{"compound": "MgZr3", "space_group": "I4/mmm", "method": "PET-MAD-S 1.6 (machine-learned potential)", "volume per atom [Å^3/atom]": 22.8}
{"compound": "SrYPtGa", "space_group": "Amm2", "method": "HSE06", "volume per atom [Å^3/atom]": 26.4}